Computed values

Mg3HfCo8 in P3m1
functional: r2SCAN
μ_0M_s: 0.87 T
degree of spin polarisation at the Fermi energy: -55 %

La4InSnO in Cmcm
functional: r2SCAN
μ_0M_s: 0.028 T
degree of spin polarisation at the Fermi energy: 46 %

MnFe6Ga6 in Immm
functional: r2SCAN
μ_0M_s: 1.11 T
degree of spin polarisation at the Fermi energy: 37 %

Ce2ScI6 in C2/m
functional: r2SCAN+rVV10
μ_0M_s: 0.17 T

La3InGe2 in Immm
functional: r2SCAN
μ_0M_s: 0.012 T
degree of spin polarisation at the Fermi energy: 9 %

YPu3Te4 in Cmmm
functional: r2SCAN+rVV10
μ_0M_s: 0.28 T
degree of spin polarisation at the Fermi energy: 20 %

Sr6PtSb2 in P-62m
functional: r2SCAN+rVV10
μ_0M_s: 0.030 T
degree of spin polarisation at the Fermi energy: -50 %

La10Sn3As3 in P-62m
functional: r2SCAN
μ_0M_s: 0.023 T
degree of spin polarisation at the Fermi energy: 8 %

Cs2NpCl4F2 in I4/mmm
functional: r2SCAN+U
μ_0M_s: 0.12 T

Fe2Ni6Cu in C2/m
functional: r2SCAN
μ_0M_s: 1.18 T
degree of spin polarisation at the Fermi energy: -58 %

Ca3La2Sb3O14 in C2/m
functional: r2SCAN
μ_0M_s: 0.039 T
degree of spin polarisation at the Fermi energy: -96 %

Li2CeYSe4 in P2/m
functional: r2SCAN
μ_0M_s: 0.060 T

V7O13 in P-1
functional: r2SCAN+U
μ_0M_s: 0.52 T
degree of spin polarisation at the Fermi energy: 100 %

CeGaSn2Cl8 in P-1
functional: r2SCAN+U
μ_0M_s: 0.031 T

TlAgNpCl6 in P-31c
functional: r2SCAN+rVV10
μ_0M_s: 0.13 T

BaMnCr2O8 in P-3m1
functional: r2SCAN+U
μ_0M_s: 0.31 T

NaCa5O6 in C2/m
functional: r2SCAN
μ_0M_s: 0.070 T
degree of spin polarisation at the Fermi energy: -91 %

HfCo4In in F-43m
functional: r2SCAN
μ_0M_s: 0.90 T
degree of spin polarisation at the Fermi energy: -43 %

In3PuS6 in P21/m
functional: r2SCAN
μ_0M_s: 0.26 T

MnIr4Ga3 in I4/mmm
functional: r2SCAN
μ_0M_s: 0.48 T
degree of spin polarisation at the Fermi energy: 40 %

MnNi2PdN in P4/mmm
functional: r2SCAN
μ_0M_s: 1.03 T
degree of spin polarisation at the Fermi energy: -38 %

Sc4SnGeN in Cmcm
functional: r2SCAN
μ_0M_s: 0.060 T
degree of spin polarisation at the Fermi energy: 48 %

LaYGa in Pnma
functional: r2SCAN
μ_0M_s: 0.13 T
degree of spin polarisation at the Fermi energy: 68 %

Ti6NbZn in P4/mmm
functional: r2SCAN
μ_0M_s: 0.31 T
degree of spin polarisation at the Fermi energy: 15 %

YSn in Cmcm
functional: r2SCAN
μ_0M_s: 0.020 T
degree of spin polarisation at the Fermi energy: -9 %

NbNi9In2 in P4/mmm
functional: r2SCAN
μ_0M_s: 0.053 T
degree of spin polarisation at the Fermi energy: -72 %

La4SnSi in P21/m
functional: r2SCAN
μ_0M_s: 0.010 T

Li4CrGeO6 in C2
functional: r2SCAN+U
μ_0M_s: 0.23 T

Sr2Ca3Zn2 in C2/m
functional: r2SCAN
μ_0M_s: 0.023 T
degree of spin polarisation at the Fermi energy: -19 %

V2Ag3Sb4 in P63/mmc
functional: r2SCAN
μ_0M_s: 0.002 T
degree of spin polarisation at the Fermi energy: 2 %

LaPtO3 in P21/m
functional: r2SCAN
μ_0M_s: 0.16 T
degree of spin polarisation at the Fermi energy: -85 %

EuSn(PO4)2 in C2/m
functional: r2SCAN
μ_0M_s: 0.51 T
degree of spin polarisation at the Fermi energy: 82 %